Within r²SCAN+SOC, a dysprosium monosulfide(110) slab [Fm-3m] (slab thickness = 3.9 Å) (remark: not the ground state) is found to have a calculated band gap of 0.00 eV. Within HISS, an AuV4C2S(11-20) slab [P-6m2] (slab thickness = 7.5 Å) is found to have a calculated band gap of 0.00 eV. Within HSE12s, a sheet of LaBrI2 [Cmcm] (2 layers) is found to have a calculated band gap of 3.41 eV. Within DFT-PBEsol, the (100) surface of BaMg2AuZn [I4mm] (6.7 Å film) is found to have a calculated band gap of 0.00 eV. double perovskite Ba2NaO6I was studied in hybrid DFT (HSE06), where its calculated band gap equals 3.55 eV. Within hybrid DFT (HSE06), a defect wurtzite HC2N3(110) slab (slab thickness = 11.6 Å) is found to have a calculated band gap of 4.47 eV. a Ru7Ta6(10-11) slab [R-3m] (slab thickness = 4.4 Å) was studied in hybrid DFT (HSE06), where its calculated band gap equals 0.00 eV. Within HSE12+SOC, an IrLa2Ca(11-20) slab [R-3m] (slab thickness = 4.1 Å) is found to have a calculated band gap of 0.00 eV. Within DFT (r2SCAN), a Mo6Ta(0001) slab [R-3m] (slab thickness = 19.1 Å) is found to have a calculated band gap of 0.00 eV. Within r²SCAN-L, Al3CoLa3Si2 [P-62m] is found to have a calculated band gap of 0.00 eV. Within HISS, an Ag2SrTe2(11-20) slab [P-3m1] (slab thickness = 13.9 Å) is found to have a calculated band gap of 2.22 eV. Ba8N4BrClI2 [P2/m] was studied in r²SCAN0, where its calculated band gap equals 2.79 eV.